First-principles data

When CrFe14Ir (Cmmm) is calculated with r2SCAN meta-GGA, the main component V$_{zz}$ of the EFG tensor at Ir is 16.3 ×10²¹ V/m² and the electric field gradient asymmetry η at the iridium nucleus is 0.24.
We ran r2SCAN+rVV10 on tetragonal Cs$_2$LiAuCl$_6$ (I4/mmm) and found that its main component V$_{zz}$ of the EFG tensor at Au is -13.0 ×10²¹ V/m², its electric field gradient asymmetry η at the gold nucleus is 0.00, its unsigned quadrupole coupling constant (QCC) of Au is 172 MHz and its highest pure quadrupole resonance frequency of gold is 86.2 MHz.
When tetragonal Pt$_2$AuZn$_3$ (P4/mmm) is calculated with r2SCAN meta-GGA, the main component V$_{zz}$ of the EFG tensor at Pt is 16.1 ×10²¹ V/m², the electric field gradient asymmetry η at the platinum nucleus is 0.00, the main component V$_{zz}$ of the EFG tensor at Au is 11.1 ×10²¹ V/m², the electric field gradient asymmetry η at the gold nucleus is 0.00, the unsigned quadrupole coupling constant (QCC) of Au is 146 MHz and the highest pure quadrupole resonance frequency of gold is 73.2 MHz.
When orthorhombic Hf$_2$Ru$_3$Ir$_3$ (Pmmm) is calculated with r2SCAN meta-GGA, the main component V$_{zz}$ of the EFG tensor at Hf is 2.46 ×10²¹ V/m², the electric field gradient asymmetry η at the hafnium nucleus is 0.74, the unsigned quadrupole coupling constant (QCC) of Hf is 200 MHz and the highest pure quadrupole resonance frequency of hafnium is 40.4 MHz.